First-principles data

r2SCAN gives YRhCuAu (Pmmm) an Au 5d orbital occupancy per atom of 9.6 and an E_F-referenced center of mass of the occupied Au 5d partial DOS of -5.49 eV. r2SCAN gives monoclinic promethium(III) oxide a Pm 5d orbital occupancy per atom of 1.2, a barycentre of the filled part of the Pm 5d band referenced to the valence band edge E_v of -1.95 eV, an O 2p orbital occupancy per atom of 4.9 and a barycentre of the filled part of the O 2p band referenced to the valence band edge E_v of -1.34 eV. r2SCAN predicts that Mn₉Mo₂Hf (Cm) has a Hf 5d orbital occupancy per atom of 3.2, an E_F-referenced center of mass of the occupied Hf 5d partial DOS of -2.18 eV, a Mo 4d orbital occupancy per atom of 5.4, an E_F-referenced center of mass of the occupied Mo 4d partial DOS of -2.15 eV, a Mn 3d orbital occupancy per atom of 5.7 and an E_F-referenced center of mass of the occupied Mn 3d partial DOS of -2.79 eV. r2SCAN+rVV10 predicts that CuSe2O5 (C2/c) has a Cu 3d orbital occupancy per atom of 9.2, a barycentre of the filled part of the Cu 3d band referenced to the valence band edge E_v of -1.94 eV, a Se 4p orbital occupancy per atom of 2.0, a barycentre of the filled part of the Se 4p band referenced to the valence band edge E_v of -5.44 eV, an O 2p orbital occupancy per atom of 4.8 and a barycentre of the filled part of the O 2p band referenced to the valence band edge E_v of -3.58 eV. r2SCAN gives AuLaGe₃ (I4mm) a Ge 4s orbital occupancy per atom of 1.5, an E_F-referenced center of mass of the occupied Ge 4s partial DOS of -8.73 eV, a Ge 4p orbital occupancy per atom of 2.7 and an E_F-referenced center of mass of the occupied Ge 4p partial DOS of -3.81 eV. r2SCAN predicts that Zn₃Rh₂Hf₃ (P6̄2m) has a Hf 5d orbital occupancy per atom of 3.2, an E_F-referenced center of mass of the occupied Hf 5d partial DOS of -2.62 eV, a Rh 4d orbital occupancy per atom of 8.3, an E_F-referenced center of mass of the occupied Rh 4d partial DOS of -3.39 eV, a Zn 3d orbital occupancy per atom of 9.9 and an E_F-referenced center of mass of the occupied Zn 3d partial DOS of -7.34 eV. r2SCAN+rVV10 predicts that IrSbXeF₁₂ (Cc) has an Ir 5d orbital occupancy per atom of 6.1, a barycentre of the filled part of the Ir 5d band referenced to the valence band edge E_v of -4.60 eV, a Sb 5s orbital occupancy per atom of 0.6, a barycentre of the filled part of the Sb 5s band referenced to the valence band edge E_v of -8.77 eV, a Sb 5p orbital occupancy per atom of 0.8 and a barycentre of the filled part of the Sb 5p band referenced to the valence band edge E_v of -5.37 eV. r2SCAN predicts that GaZn₅ (P6̄2m) has a Zn 3d orbital occupancy per atom of 10, an E_F-referenced center of mass of the occupied Zn 3d partial DOS of -8.06 eV, a Ga 4s orbital occupancy per atom of 1.6, an E_F-referenced center of mass of the occupied Ga 4s partial DOS of -7.23 eV, a Ga 4p orbital occupancy per atom of 3.5 and an E_F-referenced center of mass of the occupied Ga 4p partial DOS of -4.10 eV. r2SCAN+rVV10 gives C₁₂H₁₁NO₃ (P1̄) a N 2p orbital occupancy per atom of 3.3 and a barycentre of the filled part of the N 2p band referenced to the valence band edge E_v of -5.50 eV. r2SCAN predicts that Ca5PdZn4 (P4/mmm) has a Pd 4d orbital occupancy per atom of 9.7, an E_F-referenced center of mass of the occupied Pd 4d partial DOS of -2.78 eV, a Zn 3d orbital occupancy per atom of 10 and an E_F-referenced center of mass of the occupied Zn 3d partial DOS of -7.19 eV. r2SCAN+rVV10 predicts that C32H32N2 (P-1) has a C 2p orbital occupancy per atom of 2.8, a barycentre of the filled part of the C 2p band referenced to the valence band edge E_v of -5.83 eV, a H 1s orbital occupancy per atom of 0.7, a barycentre of the filled part of the H 1s band referenced to the valence band edge E_v of -6.53 eV, a N 2p orbital occupancy per atom of 3.2 and a barycentre of the filled part of the N 2p band referenced to the valence band edge E_v of -5.43 eV. r2SCAN+rVV10 gives La₄PSeS₂ (P2/m) a La 5d orbital occupancy per atom of 2.0, a La 4f orbital occupancy per atom of 0.2, an E_F-referenced center of mass of the occupied La 4f partial DOS of -2.47 eV, a P 3p orbital occupancy per atom of 3.7, an E_F-referenced center of mass of the occupied P 3p partial DOS of -2.74 eV and a Se 4p orbital occupancy per atom of 4.5. r2SCAN gives GaCo₄La₂Ge₃ (P4̄m2) a La 5d orbital occupancy per atom of 2.3, an E_F-referenced center of mass of the occupied La 5d partial DOS of -2.69 eV, a La 4f orbital occupancy per atom of 0.2, an E_F-referenced center of mass of the occupied La 4f partial DOS of -1.61 eV, a Co 3d orbital occupancy per atom of 7.9 and an E_F-referenced center of mass of the occupied Co 3d partial DOS of -1.87 eV. r2SCAN predicts that FeZr₃ (Pnma) has a Zr 4d orbital occupancy per atom of 3.1, an E_F-referenced center of mass of the occupied Zr 4d partial DOS of -1.71 eV, a Fe 3d orbital occupancy per atom of 7.0 and an E_F-referenced center of mass of the occupied Fe 3d partial DOS of -1.86 eV. r2SCAN gives PtNa₂H₈ (C2/m) a Pt 5d orbital occupancy per atom of 8.8, a barycentre of the filled part of the Pt 5d band referenced to the valence band edge E_v of -2.03 eV, a H 1s orbital occupancy per atom of 1.2 and a barycentre of the filled part of the H 1s band referenced to the valence band edge E_v of -2.33 eV. r2SCAN+rVV10 gives NaP₁₅ (P1̄) a P 3p orbital occupancy per atom of 3.4 and a barycentre of the filled part of the P 3p band referenced to the valence band edge E_v of -3.80 eV. r2SCAN+rVV10 predicts that C₄H₈N₂O₄ (Pbca) has a N 2p orbital occupancy per atom of 3.8 and a barycentre of the filled part of the N 2p band referenced to the valence band edge E_v of -5.05 eV. r2SCAN gives ZrBeSi (P63/mmc) a Zr 4d orbital occupancy per atom of 3.1, an E_F-referenced center of mass of the occupied Zr 4d partial DOS of -2.57 eV, a Si 3p orbital occupancy per atom of 2.8 and an E_F-referenced center of mass of the occupied Si 3p partial DOS of -3.70 eV. r2SCAN+rVV10 gives C₁₆H₁₂F₃NO₃ (P1̄) a C 2p orbital occupancy per atom of 2.6, a barycentre of the filled part of the C 2p band referenced to the valence band edge E_v of -5.00 eV, a H 1s orbital occupancy per atom of 0.7, a barycentre of the filled part of the H 1s band referenced to the valence band edge E_v of -5.91 eV, an O 2p orbital occupancy per atom of 4.7 and a barycentre of the filled part of the O 2p band referenced to the valence band edge E_v of -2.88 eV. r2SCAN+rVV10 gives C₁₃H₁₉NO₂ (P1̄) a N 2p orbital occupancy per atom of 3.8 and a barycentre of the filled part of the N 2p band referenced to the valence band edge E_v of -6.33 eV. r2SCAN predicts that Fe3Pd2 (P4/mmm) has a Fe 3d orbital occupancy per atom of 6.6, an E_F-referenced center of mass of the occupied Fe 3d partial DOS of -3.11 eV, a Pd 4d orbital occupancy per atom of 9.3 and an E_F-referenced center of mass of the occupied Pd 4d partial DOS of -3.55 eV. r2SCAN predicts that Pt₉Mn₂W (P4/mmm) has a W 5d orbital occupancy per atom of 4.8, an E_F-referenced center of mass of the occupied W 5d partial DOS of -4.11 eV, a Mn 3d orbital occupancy per atom of 5.4, an E_F-referenced center of mass of the occupied Mn 3d partial DOS of -2.96 eV, a Pt 5d orbital occupancy per atom of 9.0 and an E_F-referenced center of mass of the occupied Pt 5d partial DOS of -3.70 eV. r2SCAN gives Ti₆NS₂ (C2/m) a Ti 3d orbital occupancy per atom of 2.9, an E_F-referenced center of mass of the occupied Ti 3d partial DOS of -1.82 eV, a N 2p orbital occupancy per atom of 4.2, an E_F-referenced center of mass of the occupied N 2p partial DOS of -5.30 eV, a S 3p orbital occupancy per atom of 4.5 and an E_F-referenced center of mass of the occupied S 3p partial DOS of -6.29 eV. r2SCAN predicts that GdRu2Ge2 (I4/mmm) has a Ge 4s orbital occupancy per atom of 1.3, an E_F-referenced center of mass of the occupied Ge 4s partial DOS of -9.30 eV, a Ge 4p orbital occupancy per atom of 2.8 and an E_F-referenced center of mass of the occupied Ge 4p partial DOS of -3.50 eV. r2SCAN+U predicts that Cr₂Mg₃Si₃O₁₂ (Ia3̄d) has a Cr 3d orbital occupancy per atom of 4.1, a barycentre of the filled part of the Cr 3d band referenced to the valence band edge E_v of -2.12 eV, a Si 3p orbital occupancy per atom of 0.9, a barycentre of the filled part of the Si 3p band referenced to the valence band edge E_v of -5.32 eV, an O 2p orbital occupancy per atom of 5.2 and a barycentre of the filled part of the O 2p band referenced to the valence band edge E_v of -3.71 eV. r2SCAN gives WTaTi₃ (C2/m) a Ti 3d orbital occupancy per atom of 2.9, an E_F-referenced center of mass of the occupied Ti 3d partial DOS of -1.39 eV, a Ta 5d orbital occupancy per atom of 4.1, an E_F-referenced center of mass of the occupied Ta 5d partial DOS of -1.82 eV, a W 5d orbital occupancy per atom of 5.2 and an E_F-referenced center of mass of the occupied W 5d partial DOS of -1.91 eV. r2SCAN+rVV10 predicts that C2H2BrN3 (Pbca) has a Br 4p orbital occupancy per atom of 5.0 and a barycentre of the filled part of the Br 4p band referenced to the valence band edge E_v of -2.08 eV. r2SCAN predicts that Li₂RbP (Pmmn) has a Rb 4p orbital occupancy per atom of 6.0, a barycentre of the filled part of the Rb 4p band referenced to the valence band edge E_v of -12.20 eV, a P 3p orbital occupancy per atom of 4.9 and a barycentre of the filled part of the P 3p band referenced to the valence band edge E_v of -1.14 eV. r2SCAN+rVV10 predicts that HgCeRbSe₃ (Cmcm) has a Rb 4p orbital occupancy per atom of 6.0, a barycentre of the filled part of the Rb 4p band referenced to the valence band edge E_v of -11.66 eV, a Ce 5d orbital occupancy per atom of 1.8, a Ce 4f orbital occupancy per atom of 1.3, a barycentre of the filled part of the Ce 4f band referenced to the valence band edge E_v of -0.26 eV and a Hg 5d orbital occupancy per atom of 9.9. r2SCAN gives Pt₅NiV₄ (P4/mmm) a V 3d orbital occupancy per atom of 3.9, an E_F-referenced center of mass of the occupied V 3d partial DOS of -1.95 eV, a Ni 3d orbital occupancy per atom of 8.8, an E_F-referenced center of mass of the occupied Ni 3d partial DOS of -1.61 eV, a Pt 5d orbital occupancy per atom of 8.9 and an E_F-referenced center of mass of the occupied Pt 5d partial DOS of -4.29 eV. r2SCAN predicts that Ni₄La₂Si₃P (P4mm) has a Si 3p orbital occupancy per atom of 3.0, an E_F-referenced center of mass of the occupied Si 3p partial DOS of -3.33 eV, a P 3p orbital occupancy per atom of 3.8 and an E_F-referenced center of mass of the occupied P 3p partial DOS of -4.26 eV. r2SCAN+rVV10 gives Sn₂CdBaF₈ (P2/m) a Sn 5p orbital occupancy per atom of 0.9, a barycentre of the filled part of the Sn 5p band referenced to the valence band edge E_v of -3.96 eV, a F 2p orbital occupancy per atom of 5.7 and a barycentre of the filled part of the F 2p band referenced to the valence band edge E_v of -4.12 eV.